Calculated properties

Compound	Symmetry	Functional	Film extinction coefficient at 365 nm	Thin-film refractive index (n) at λ = 365 nm
BaSr2MgSi2O8	P-3m1	r²SCAN with the gap of HSE06, with independent particles	0.00	1.79
LaHg2Te	Cmcm	r²SCAN+rVV10, with independent particles	2.48	2.59
Li2CdGe	Fm-3m	r²SCAN, with independent particles	3.44	0.99
LiFe6Ge4	R-3m	r²SCAN, with independent particles	2.52	2.59
V3GeN	Cmcm	r²SCAN, with independent particles	2.34	2.51
YPdAg2	I4/mmm	r²SCAN, with independent particles	2.60	2.37
MgNi4As2	P4_2/mnm	r²SCAN, with independent particles	2.49	2.07
TaNb2C3	C2/m	r²SCAN, with independent particles	1.47	3.15
Y3FeAl3Si2	P-62m	r²SCAN, with independent particles	3.05	2.82
La4Ni3Sb8	I-42m	r²SCAN+rVV10, with independent particles	2.10	2.63
Cu2VO3(AsO4)	Cc	r²SCAN+U with the gap of HSE06, with independent particles	0.00	2.17
Y2Ir2O7	Fd-3m	r²SCAN, with independent particles	0.37	2.98
Sc2ZrN3	Immm	r²SCAN, with independent particles	0.67	2.62
Heusler Fe2MnSi	-	r²SCAN, with independent particles	3.63	2.87
Ga4SnSb2Te	I-42m	r²SCAN with the gap of HSE06, with independent particles	2.24	3.56
Ba4BiO6	R-3c	r²SCAN, with independent particles	0.14	2.29
LiGdO2	Pnma	r²SCAN with the gap of HSE06, with independent particles	0.00	1.96
Ag2HfIn	Fm-3m	r²SCAN, with independent particles	2.73	2.95
Y11Ag4In9	Cmmm	r²SCAN, with independent particles	2.72	1.94
HoFeCoGe2	I-4m2	r²SCAN, with independent particles	2.16	2.68
LiSc4GeTe4	I4/m	r²SCAN+rVV10, with independent particles	1.70	2.78
FeCo3Al2	P-3m1	r²SCAN, with independent particles	2.68	2.27
Ac3Zn8	Immm	r²SCAN, with independent particles	2.66	2.10
Sc2Fe3Ir	P6_3/mmc	r²SCAN, with independent particles	3.01	2.59
Cr8O21	P-1	r²SCAN with the gap of HSE06, with independent particles	0.62	2.64
Bi5In2O12	C2/m	r²SCAN, with independent particles	0.39	2.47
Pb2YSbO6	C2/c	r²SCAN+rVV10 with the gap of HSE06, with independent particles	0.00	2.47
Hf2S (dihafnium sulfide)	P6_3/mmc	r²SCAN, with independent particles	1.80	2.43
AcGaO3	Pm-3m	r²SCAN with the gap of HSE06, with independent particles	0.00	2.12
Mg3TeO6 (magnesium orthotellurate)	R-3	r²SCAN with the gap of HSE06, with independent particles	0.00	1.80
CrTiTaO6	P42nm	r²SCAN with the gap of HSE06, with independent particles	0.00	2.56
Hf3ZrN	Cm	r²SCAN, with independent particles	2.58	2.05